First-principles data

Formula	Space group	System	Method	Remark	Result
Ir	Fm-3m	randomly placed Pd atoms on Ir sites, 2.9 per 100 lattice sites	LDA on PBEsol geometries	-	density of states at the Fermi level 0.89 states/(eV atom)
breaking of the Si–O bond by an aqueous H₂F₃⁻ ion in a Si(NH₂)₃-OSiH₃ cluster representing silicon oxynitride	-	microsolvated by 3 extra waters, 1 mol/L etchant, associative route	ωB97M-V/SMD//B3LYP-D4	this method missed its lab check; probably overstates the barrier, as another protonated group would leave first	Gibbs energy barrier at 25 °C (largest rise from the reactants or any minimum reached first, even off the path) 84.5 kJ/mol; log10 of the Eyring rate per bond in s⁻¹ (25 °C, 1 mol/L of etchant) -2.0
o-HfO₂	Pca2₁	Sr–Y defect pair (SrHf–YHf), charge 0, spin 1/2, about C1 symmetry, nucleus: Hf with 7 O at 2.02 to 2.25 Å, 4.39 Å from the atom with the most spin	HSE	a lower, rearranged state exists; the electron may be partly the host's own; the isotropic part lacks core polarization	isotropic ¹⁷⁷Hf hyperfine coupling a 5.09 MHz; axial ¹⁷⁷Hf hyperfine coupling b (A∥ = a + 2b) 2.47 MHz
single adatom of Co on Mo(110) with one quarter of its top-layer sites taken by Mn	-	-	transition-state theory on r²SCAN+rVV10 with PBEsol's prefactor	not checked against measurements; the added element's arrangement is assumed	rate per path of hopping in the easiest direction (25 °C) 4000 s⁻¹; rate per path of hopping in the easiest direction (100 °C) 230000 s⁻¹; rate per path of hopping in the easiest direction (250 °C) 2.4e+07 s⁻¹; rate per path of hopping in the easiest direction (400 °C) 3.2e+08 s⁻¹
amorphous SiO₂ surface carrying 4.1 × 10¹⁴ OH/cm²	-	band of the Si-O stretch of OH bonded to Si (mixed with the motion of the slab's own bonds; 4 modes per cell) at the reacting site after the step O-H* + SiMe3(NEt2) → O-SiMe2(NEt2)* + CH4, 1.5 nm² supercell	GGA-PBEsol	such values missed their lab check in r2SCAN+rVV10; one small patch, and a learned potential made the glass; the product may have lower forms	harmonic wavenumber (intensity-weighted mean) 981 cm-1
non-crystalline Al₂O₃ carrying 7.2 OH per nm² of surface	-	surface Al atom (bonded to 4 O; 3.0 Å below the adsorbate-free surface's top heavy atom) beside reacted Zr(NEtMe)4 (turned into C12H33N4Zr (with H from the slab, on O)), surface concentration Γ = 0.45 nm⁻²	HSE06 ΔSCF on r²SCAN+rVV10 geometries	its lab check passed, but had no case like this; one small patch, and a learned potential made the glass; the surface is metastable, as it has a lower form; other products may be lower	core-level Al 2p3/2 binding-energy shift (relative to the substrate's own line) 0.10 eV
Si(111), with one OH on each top Si atom	-	reaction O-H* + AlMe3 → O-AlMe2* + CH4 (first ligand exchange), 1.15 nm² surface cell	transition-state theory on HSE06-D3(BJ)//r²SCAN+rVV10 with a ωB97M-V cluster correction	r2SCAN+rVV10 missed its lab check on barriers	log10 of the rate of crossing the barrier in s⁻¹ (from the gas at 1 Torr, per free site, 300 °C) 3.9; log10 of the rate of crossing the barrier in s⁻¹ (from the gas at 1 Torr, per free site, 400 °C) 3.2; log10 of the rate constant of crossing the barrier in s⁻¹ (from the adsorbed state, 100 °C) 5.8; log10 of the rate constant of crossing the barrier in s⁻¹ (from the adsorbed state, 200 °C) 7.3; log10 of the rate constant of crossing the barrier in s⁻¹ (from the adsorbed state, 300 °C) 8.2; log10 of the rate constant of crossing the barrier in s⁻¹ (from the adsorbed state, 400 °C) 8.9
crystalline CoCl₂	R-3m	etch reaction CoCl2(s) + Hdmae(g) → CoCl(dmae)(g) + HCl(g) (dmae = 2-dimethylaminoethoxide)	HSE06-D3(BJ)//r²SCAN+rVV10	only r2SCAN+rVV10 has a lab check's verdict; its electronic state is in doubt	overall reaction energy per atom removed 2.34 eV
hydroxylated h-La₂O₃(0001) slab carrying 10.0 OH groups per nm²	-	band of the bend of OH bonded to two La (mixed with the bend of OH bonded to three La; the 3rd highest in wavenumber of 3 such; one mode per cell) at the reacting site before the step O-H* + MoO2Cl2 → O-MoO2Cl* + HCl, 1.2 nm² supercell	r²SCAN+rVV10	such values missed their lab check in r2SCAN+rVV10; one of several forms of this termination	harmonic wavenumber 463 cm-1; harmonic wavenumber with D in place of H 365 cm-1
adsorbate-free W (110) facet	-	N atom (in C12H30MoN4; bonded to C and Mo, and to W of the surface; one of 2 alike) of reacted Mo(NtBu)2(NMe2)2 (split into C10H24MoN3 (on W) and C2H6N (on W)), surface concentration Γ = 0.67 nm⁻²	r²SCAN on r²SCAN+rVV10 geometries	other products may be lower	Bader charge of N (ground state) -1.21 e; Bader charge of N (with the core hole, counting its charge) -1.18 e; adsorbate's gain of Bader electrons with the core hole (which overstates the charge transfer) 0.83
t-Hf₀.₅Zr₀.₅O₂ (101) slab in vacuum (P42/nmc, 6 cation layers)	-	indexed on a 3.6 × 3.6 × 5.2 Å cell, Hf and Zr in alternate planes, bare, 2 Lu for Hf and 1 O vacancy per 45 Å² cell, dopants in the second cation layer	r²SCAN+rVV10	not checked against measurements	mean effective coordination number of Lu 7.5; mean bond length of Lu 2.276 Å; mean Bader charge of Lu 2.15 e; shortest distance from Lu to Lu 3.61 Å; shortest distance from Lu to O vacancy 4.05 Å; mean change in the bond vectors far from the dopants 0.02 Å
CH₃CHOH adsorbate on Rh(111) precovered with ethylcyclopentadienyl at an areal density of 1.9 nm⁻²	-	1.57 nm² surface supercell	RPBE//rev-vdW-DF2	the same calculation in rev-vdW-DF2 missed its lab check on clean surfaces	formation energy (against CH4(g), H2O(g) and H2(g)) 2.37 eV
polar o-phase (Pca21) Hf₀.₅Zr₀.₅O₂ (111) layer between two grounded Pt (111) contacts	-	6 cation planes thick, ordered alloy, fcc Pt strained to fit the film, abrupt single-domain model, polarization counted from cubic fluorite, polarized from bottom to top, with one O vacancy just under cation plane 3 from the bottom (by its place in the cubic fluorite), on a site that is fourfold in the bulk, one per 45 Å², neutral cell, planes counted from the interface that the polarization points away from	r²SCAN+rVV10	not checked against measurements; an electrode reconstructed	defect-induced band shift relative to the Fermi level in cation plane 1 -0.37 eV; defect-induced band shift relative to the Fermi level in cation plane 2 -0.41 eV; defect-induced band shift relative to the Fermi level in cation plane 3 -0.36 eV; defect-induced band shift relative to the Fermi level in cation plane 4 -0.30 eV; defect-induced band shift relative to the Fermi level in cation plane 5 -0.07 eV; defect-induced band shift relative to the Fermi level in cation plane 6 -0.03 eV
HfN	Fm3̄m	bound He–vacancy pair, with the vacancy on the N site,, He coordinated by 3 Hf and 3 N	RPBE on rescaled r²SCAN geometries	not checked against measurements	binding energy of interstitial He to the vacancy (positive if they attract, without zero-point energy) 0.68 eV; binding energy of interstitial He to the vacancy (positive if they attract, with zero-point energy from r2SCAN) 0.72 eV
zinc-blende ZnS	F-43m	vacancy of Zn, net spin 0 μB at charge 0 and 1 μB at charge -1	HISS	one charge is never the lowest (negative U)	mass-weighted displacement ΔQ between the charge states (0/-1) 10.40 amu^½ Å; largest displacement of an atom between the charge states (0/-1) 1.03 Å
monoclinic ZrO₂	-	Ge–Si defect pair (GeZr–SiZr), charge -1, spin 1/2, about C1 symmetry, nucleus: Si with 4 O at 1.65 to 1.71 Å, part of the defect, 3.95 Å from the atom with the most spin	HSE	this charge is never the stable one; the isotropic part lacks core polarization	isotropic ²⁹Si hyperfine coupling a -2.75 MHz; axial ²⁹Si hyperfine coupling b (A∥ = a + 2b) 0.22 MHz